First-principles data

Task: estimate the r2SCAN+rVV10 result for F-43m CdTe(110) on P63mc BeO(11-20).
Answer: work of separation (WoS) 0.232 J/m2, shortest interfacial contact distance 3.27 angstrom and interface dipole barrier -0.0594 eV

Task: estimate the r2SCAN+rVV10 result for Pmn21 Cu2CdSiSe4(110) on P63mc ZnO(10-10).
Answer: work of separation (WoS) 0.617 J/m2, shortest interfacial contact distance 2.04 angstrom and interface dipole barrier -0.209 eV

Task: estimate the r2SCAN+rVV10 result for P6/mmm NbAu2(10-10) on Pm-3m ZrIr3(111).
Answer: work of separation (WoS) 5.60 J/m2, shortest interfacial contact distance 2.59 angstrom and work function of NbAu2 minus that of ZrIr3 -0.753 eV

Q: What does r2SCAN+rVV10 give for zinc selenide (110) covered by Ta2Se(001) (remark: this method failed a lab check: work of separation)?
A: The work of separation (WoS) is 0.286 J/m2.